HfVMoC2 (R3m)
functional: PET-OMAD-S (machine-learned potential)
elastic constant C44: 75.96 GPa
Poisson's ratio (Hill average): 0.298
longitudinal speed of sound in a polycrystal: 6.045 km/s
transverse speed of sound in a polycrystal: 3.240 km/s
elastic Debye temperature: 473.4 K

SnBiInSe4, two-dimensional structure
functional: DFT-PBE
theoretical band gap: 0.67 eV

Ti2CS2 (I4/mmm)
functional: PBE+D3(BJ)
shear modulus (Hill average): 43.54 GPa
Young's modulus (Hill average): 107.3 GPa
elastic constant C11: 296.4 GPa
elastic constant C12: 87.26 GPa
elastic constant C13: 20.44 GPa
elastic constant C33: 36.46 GPa

CeRu2Si2 (I4/mmm), under uniaxial strain of -3% in the [100] direction, other dimensions fixed
functional: DFT-PBEsol
mean distance to the nearest neighbour: 2.497 Å
shortest distance from Si to its first shell of neighbours: 2.345 Å
longest distance from Si to its first shell of neighbours: 2.477 Å

InGa2NAs2 (P3m1)
functional: PET-OMAD-S (machine-learned potential)
elastic constant C44: 27.72 GPa

NbMoS3 (P2_1/m), +2.25% shear deformation between [001] and [010]
functional: PW91
density of states within about 0.2 eV of the Fermi level: 0.354 states/eV per atom

Cd4S2SeTe (Cm), +3% uniaxial strain along [010]
functional: DFT-PBEsol
volume: 28.0 Å³ per atom

Heusler MnPd2Ge (Fm-3m), +3% biaxial strain in the (001) plane, other dimensions held
functional: DFT-PBEsol
net magnetic moment: 1.05 μB per atom
measured: unstrained MnPd2Ge (L2_1, Fm-3m): saturation moment per atom = 0.8 μB (additional phase present)

SrCaHf2O6 (I-42m), -3.6% biaxial strain in the (001) plane
functional: GLLB-SC
mean electron effective mass: 1.05 electron masses

CrPC (R-3m)
functional: rev-vdW-DF2
density: 4.830 g/cm³
mean distance to the nearest neighbour: 2.062 Å
lattice constant a: 2.632 Å
lattice constant c: 32.66 Å
mean distance from the P site to its 3 nearest neighbours: 2.302 Å

cubic La2O3, under biaxial strain of +0.8% in the (111) plane
functional: DFT (r2SCAN)
energy relative to the unstrained cell: 1.383 meV/atom
mean in-plane stress, positive in tension: 1.493 GPa

InGaAlP3 (P3m1)
functional: DFT-PBEsol
lowest optical phonon at the zone centre (negative if imaginary): 57.28 cm⁻¹